r²SCAN gives ZrTe (zirconium monotelluride) in P-6m2 (+3% strain along [1-100], no Poisson relaxation) an average nearest-neighbour interatomic distance of 2.948 Å, a shortest Te nearest-neighbour distance of 2.948 Å and a d_max from Te to its first coordination shell of 2.963 Å.
PBEsol gives CrMoSi2C4 in P3m1 (on the lattice of NbMoSi2C4) an average nearest-neighbour interatomic distance of 1.948 Å and a ⟨d⟩ from the Cr site to its 4 NNs of 1.956 Å.
r²SCAN predicts that Mo4Ta3Nb2 in P-3m1 (using the Nb2W3Mo4 cell parameters) has an average nearest-neighbour interatomic distance of 2.718 Å and an average distance from the Ta site to its first coordination shell of 2.908 Å.
PBEsol predicts that Al7Co5 in Amm2 ([100]–[010] shear strain: +3%) has an average nearest-neighbour interatomic distance of 2.409 Å, a shortest Al nearest-neighbour distance of 2.349 Å and a d_max from Al to its first coordination shell of 2.876 Å.
r²SCAN+rVV10 gives ordered Sn0.25Ge0.75Se0.75Te0.25 in Pm (+2.4% equibiaxial strain in (001), other strain components zero) an average nearest-neighbour interatomic distance of 2.621 Å, a shortest Sn nearest-neighbour distance of 2.762 Å and a d_max from Sn to its first coordination shell of 2.919 Å.
PBEsol gives Os4CaSb12 in Im-3 (using the CaFe4Sb12 cell parameters) an average nearest-neighbour interatomic distance of 2.611 Å and a ⟨d⟩ from the Os site to its 6 NNs of 2.561 Å.
r²SCAN gives V2WSiGe5 in P1 (-3.6% uniaxial strain along [010], other dimensions held) an average nearest-neighbour interatomic distance of 2.529 Å, a shortest V nearest-neighbour distance of 2.524 Å and a d_max from V to its first coordination shell of 2.802 Å.
HSE06 gives ordered NaSe0.5S0.5 in P6_3mc (+1.6% equibiaxial strain in (10-10), other strain components zero) an average nearest-neighbour interatomic distance of 2.615 Å, a shortest S nearest-neighbour distance of 2.287 Å and a d_max from S to its first coordination shell of 2.287 Å.
r²SCAN gives SnNb2O6 (tin niobate) in C2/c (-3.6% strain along [100], no Poisson relaxation) an average nearest-neighbour interatomic distance of 1.903 Å, a shortest O nearest-neighbour distance of 1.835 Å and a d_max from O to its first coordination shell of 2.220 Å.
r²SCAN predicts that Al2Mo in I4/mmm (using the CoAl2 cell parameters) has an average nearest-neighbour interatomic distance of 2.531 Å and a ⟨d⟩ from the Mo site to its 8 NNs of 2.531 Å.
HSE06 gives CdPb3Te4 in R-3m (+2.4% equibiaxial strain in (0001), other strain components zero) an average nearest-neighbour interatomic distance of 3.230 Å, a shortest Pb nearest-neighbour distance of 3.285 Å and a d_max from Pb to its first coordination shell of 3.309 Å.
r²SCAN predicts that Bi2CaGeO6 in R3 (using the CaBi2NbO6 cell parameters) has an average nearest-neighbour interatomic distance of 2.063 Å and a ⟨d⟩ from the Ge site to its 3 NNs of 1.929 Å.
PBEsol predicts that Ni4PdMn in F-43m (AFM ↑↑↓↓) has an average nearest-neighbour interatomic distance of 2.447 Å.
r²SCAN gives VSr2GeO6 in Fm-3m ([001]–[110] shear strain: +2.25%) an average nearest-neighbour interatomic distance of 2.055 Å.
r²SCAN predicts that V8O15 in P-1 (+2.25% uniaxial strain along [010], other dimensions held) has an average nearest-neighbour interatomic distance of 1.859 Å, a shortest V nearest-neighbour distance of 1.732 Å and a d_max from V to its first coordination shell of 2.154 Å.
r²SCAN gives Al2Ca in R-3m (using the CaSn2 cell parameters) an average nearest-neighbour interatomic distance of 2.853 Å and a ⟨d⟩ from the Al site to its 7 NNs of 3.100 Å.
PBEsol predicts that MgAsF5 in Immm (remark: doubtful) has an average nearest-neighbour interatomic distance of 1.928 Å and a ⟨d⟩ from the As site to its 4 NNs of 2.065 Å.
r²SCAN predicts that In2Ni5Sc in I4/mmm (using the ScPd5In2 cell parameters) has an average nearest-neighbour interatomic distance of 2.762 Å and a ⟨d⟩ from the Ni site to its 12 NNs of 2.865 Å.
r²SCAN predicts that Zn4Cu2La3 in C2/m ([100]–[010] shear strain: +2.4%) has an average nearest-neighbour interatomic distance of 2.773 Å, a shortest La nearest-neighbour distance of 3.130 Å and a d_max from La to its first coordination shell of 3.720 Å.
r²SCAN predicts that MnBeZn2S4 in I-42m (on the lattice of MgBeZn2S4) has an average nearest-neighbour interatomic distance of 2.222 Å and a ⟨d⟩ from the Mn site to its 4 NNs of 2.420 Å.
r²SCAN predicts that Al2Ga3InN6 in C222 (-3% equibiaxial strain in (001), other strain components zero) has an average nearest-neighbour interatomic distance of 1.895 Å, a shortest N nearest-neighbour distance of 1.861 Å and a d_max from N to its first coordination shell of 2.078 Å.
r²SCAN+rVV10 predicts that Sb3AsSeS2 in Cm (using the Tl3AsSeS2 cell parameters) has an average nearest-neighbour interatomic distance of 2.459 Å and a ⟨d⟩ from the Sb site to its 2 NNs of 2.654 Å.
r²SCAN gives Hg3S2Se in R3m (on the lattice of Cd3S2Se) an average nearest-neighbour interatomic distance of 2.564 Å and a ⟨d⟩ from the Hg site to its 4 NNs of 2.583 Å.
r²SCAN predicts that CrVW3N5 in R3m (using the Nb3VCrN5 cell parameters) has an average nearest-neighbour interatomic distance of 2.054 Å and a ⟨d⟩ from the W site to its 6 NNs of 2.199 Å.
r²SCAN gives BiO2 (dibismuth tetroxide) in C2/c (+3% equibiaxial strain in (001), other strain components zero) an average nearest-neighbour interatomic distance of 2.134 Å, a shortest Bi nearest-neighbour distance of 2.117 Å and a d_max from Bi to its first coordination shell of 2.332 Å.
PBEsol gives CuIn4AlTe8 in P-42m (on the lattice of CuGa4AlTe8) an average nearest-neighbour interatomic distance of 2.612 Å and a ⟨d⟩ from the In site to its 4 NNs of 2.754 Å.
r²SCAN predicts that AgCu2Al in Pm (+2.4% uniaxial strain along [010], other dimensions held) has an average nearest-neighbour interatomic distance of 2.598 Å, a shortest Cu nearest-neighbour distance of 2.547 Å and a d_max from Cu to its first coordination shell of 2.846 Å.
HSE06 predicts that In3GaAl6As6Sb4 in C2 (+2% uniaxial strain along [100], other dimensions held) has an average nearest-neighbour interatomic distance of 2.578 Å, a shortest Al nearest-neighbour distance of 2.515 Å and a d_max from Al to its first coordination shell of 2.667 Å.
HSE06 gives Cd6S2Se3Te in Cm (+1.6% equibiaxial strain in (001), other strain components zero) an average nearest-neighbour interatomic distance of 2.638 Å, a shortest Se nearest-neighbour distance of 2.645 Å and a d_max from Se to its first coordination shell of 2.726 Å.
r²SCAN gives LiCu2Au in I-4m2 (+2.4% equibiaxial strain in (110), other strain components zero) an average nearest-neighbour interatomic distance of 2.652 Å, a shortest Au nearest-neighbour distance of 2.652 Å and a d_max from Au to its first coordination shell of 2.716 Å.
r²SCAN predicts that La3Cu2Sn4 in C2/m (on the lattice of La3Au2Sn4) has an average nearest-neighbour interatomic distance of 2.838 Å and a ⟨d⟩ from the Cu site to its 3 NNs of 2.590 Å.
PBEsol predicts that MgHgCdS3 in P3m1 (on the lattice of MgHgZnS3) has an average nearest-neighbour interatomic distance of 2.422 Å and a ⟨d⟩ from the Cd site to its 4 NNs of 2.456 Å.